DFT results

| crystal | case | method | remark | leading-edge position of the O K-edge XAS at σ_abs = 0.25 Mb [eV] | spectral centroid E_c of the oxygen K-edge absorption in the range 528 to 548 eV [eV] | O K-edge XAS peak position (1st of 3 peaks) [eV] | O K-edge XAS peak position (peak 2 of 3) [eV] | O K-edge XANES peak position (peak 3 of 3) [eV] |
|---|---|---|---|---|---|---|---|---|
| InGaZnO4 (amorphous, quench rate = 270 K/ps) | O atom (of a hydroxyl; neighbours Ga at 2.02 Å (which has 5 O), Zn at 2.07 Å (5 O), In at 2.23 Å (5 O); H at 0.974 Å; 0.97 Å from the defect) at interstitial H (charge +1; as a hydroxyl; nearest metals Zn at 2.6 Å, Ga at 2.7 Å, In at 2.7 Å, Zn at 2.7 Å and Zn at 2.8 Å), 1 eV broadening applied, energy calibrant: measured ZnO peak | LAK with a full core hole on r2SCAN geometries | such values missed their lab check; a learned potential made the glass | 533.86 | 539.64 | 537.6 | 539.5 | 547.1 |